Compound  Functional  Electrically active impurity concentration at the surface [10¹⁹ cm⁻³]
junction formed from 60 nm of Si containing 4×10²⁰ P atoms/cm³ over 5×10¹⁸ B atoms/cm³ by a drive-in of 0.001 s at 1250 °C with the interstitial density multiplied by 0.8  r²SCAN solubility by mass action in a pair-diffusion simulation  30.5